Calculated properties

C-type Y2O3, oxygen-site nitrogen (NO), charge +3, spin 1, about C1 symmetry, nucleus: Y with 6 O at 2.13 to 2.63 Å, 3.39 Å from the atom with the most spin | r2SCAN on HSE06 geometries (remark: this charge is never the stable one; the isotropic part lacks core polarization) | A_iso(⁸⁹Y): -2.65 MHz | anisotropic ⁸⁹Y hyperfine parameter b (A∥ = a + 2b): -0.60 MHz